Calculated properties

| Formula | Symmetry | Method | Lowest zone-center optical phonon frequency (negative if imaginary) [cm-1] |
|---|---|---|---|
| TaZr$_4$C$_3$N$_2$ | #166 | PET-OMAD-S (machine-learned potential) | 93.48 |